## monoclinic HfO2(-111) hydroxylated to 2.3 OH/nm² at terminal sites and 2.3 OH/nm² at bridging sites, MoF6 adsorbed, surface cell area 1.31 nm²
r2SCAN+rVV10 results
remark: includes a rearrangement of the surface; the adsorbed molecule has a nearly broken bond; the reference surface relaxed to a lower form
difference in cell dipole moment, after minus before adsorption (positive if its positive end points outward): -0.57 e Å
zero-point vibrational energy correction to E_ads: 0.06 eV
adsorption entropy ΔS_ads at 250 °C and 1 bar, harmonic approximation: -207 J/(mol K)